At the r2SCAN level, SbO2F (Pnma) shows a density of 5.59 g/cm³ and a cohesive energy of 3.96 eV/atom.
At the PBEsol level, HSb2Ti6 (P-4m2) shows a density of 6.34 g/cm³ and a states at Fermi level of 1.55 per eV per atom.
At the r2SCAN level, Cs2Cu3O4 (R-3m) shows a density of 5.25 g/cm³, an energy above competing phases of 43 meV/atom and a cohesive energy of 3.70 eV/atom.
At the r2SCAN level, Fe4Sb3Ti3 (P3m1) shows a density of 7.59 g/cm³, an energy above competing phases of 88 meV/atom, a cohesive energy of 4.29 eV/atom and a states at Fermi level of 0.54 per eV per atom.
At the r2SCAN level, O3RaTi (C2221) shows a density of 7.43 g/cm³, an energy above competing phases of -26 meV/atom and a cohesive energy of 6.23 eV/atom.
At the r2SCAN+rVV10 level, Ra2SrI6 (P-3m1) shows a density of 5.09 g/cm³, an energy above competing phases of 49 meV/atom and a cohesive energy of 3.54 eV/atom.
At the r2SCAN level, FeBe3 (Pmmn) shows a density of 4.16 g/cm³, an energy above competing phases of 91 meV/atom, a cohesive energy of 4.10 eV/atom and a states at Fermi level of 0.17 per eV per atom.
At the r2SCAN level, FePt3Y2 (R-3m) shows a density of 12.42 g/cm³, an energy above competing phases of 57 meV/atom, a cohesive energy of 5.99 eV/atom and a states at Fermi level of 0.49 per eV per atom.
At the vdW-DF-cx level, ClNbSe (P-3m1) shows a density of 5.61 g/cm³, an energy above competing phases of -1 meV/atom and a states at Fermi level of 0.10 per eV per atom.
According to r2SCAN+U+rVV10, Cl5CoW (R3m) has a density of 3.52 g/cm³.
At the PBE level, Ge2Mn2NbSc (Pmn21) shows a density of 6.89 g/cm³, an energy above competing phases of 40 meV/atom, a cohesive energy of 4.84 eV/atom and a states at Fermi level of 0.54 per eV per atom.
According to PBE, CsCl-type MnHg (Pm-3m) has a density of 11.78 g/cm³, an energy above competing phases of 308 meV/atom, a cohesive energy of 1.73 eV/atom and a states at Fermi level of 0.58 per eV per atom.
At the r2SCAN level, B4MnNp (Pbam) shows a density of 9.33 g/cm³, an energy above competing phases of -11 meV/atom, a cohesive energy of 5.97 eV/atom and a states at Fermi level of 0.35 per eV per atom.
At the r2SCAN level, IrNi4Pt2Ta3 (Pmmn) shows a density of 16.23 g/cm³, a cohesive energy of 6.58 eV/atom and a states at Fermi level of 0.67 per eV per atom.
According to PBE, Rb2PdCl4 (P4/mmm) has a density of 2.88 g/cm³, an energy above competing phases of -54 meV/atom and a cohesive energy of 3.00 eV/atom.
According to r2SCAN+D4, CuIrTe2 (P3m1) has a density of 9.34 g/cm³, an energy above competing phases of 256 meV/atom and a states at Fermi level of 0.29 per eV per atom.